Calculated properties

Compound & Case & Functional & Remark & Specific resistance added to the clean boundary's [fΩ m²] & Specific resistance [fΩ m²] & Mean electron reflection probability [%] & Landauer conductance per area [×10¹⁵ S/m²] \\
\hline
Cl at the (20-21)[1-210] symmetric tilt grain boundary in hcp Ru & substituting for Ru, 1.39 solute atoms per nm² & r2SCAN + Landauer transport & this method missed its lab check on pure metals' clean boundaries; may not be converged & 0.076 & 0.542 & 44.9 & 0.8280 \\
L12 Al$_3$Sc Σ5 (310)[001] symmetric tilt boundary with Ta replacing Al & 1.89 at/nm² of solute & r2SCAN + Landauer transport & this method missed its lab check on pure metals' clean boundaries; may not be converged & 0.050 & 1.84 & 51.6 & 0.2801 \\
O at the Σ5 CSL twist boundary on the (001) plane of fcc Ir & substitutional (Ir replaced), solute loading 2.71 atoms per nm² & PBEsol + spin-orbit coupling + Landauer transport & the same calculation in r2SCAN missed its lab check on pure metals' clean boundaries; may not be converged & 0.182 & 0.794 & 60.4 & 0.7609 \\
Ru-for-Si substitution at the Σ9 (221)[1$\bar{1}$0] STGB of fluorite-structured CoSi$_2$ & 0.79 at/nm² of solute & LAK + Landauer transport & the same calculation in r2SCAN missed its lab check on pure metals' clean boundaries; may not be converged & 1.09 & 3.15 & 71.7 & 0.2280 \\